- amorphous InGaZnO4 (cooled at 270 K/ps), O atom (neighbours Ga at 1.92 Å (which has 4 O), Zn at 2.16 Å (4 O), In at 2.16 Å (6 O), In at 2.23 Å (5 O); 1.53 Å from the defect) at an O vacancy (charge +2; the missing O was bonded to 1 In and 2 Ga; nearest metals Ga at 2.0 Å, In at 2.1 Å, In at 2.8 Å, Ga at 3.0 Å and Ga at 3.1 Å), 1 eV broadening, energy scale calibrated to ZnO's measured peak: r2SCAN with half a core hole (remark: not checked against measurements; a learned potential made the glass) peak cross-section of the O K-edge absorption (1st of 2 peaks) 1.21 Mb, peak cross-section of the O K-edge absorption (2nd of 2 peaks) 1.21 Mb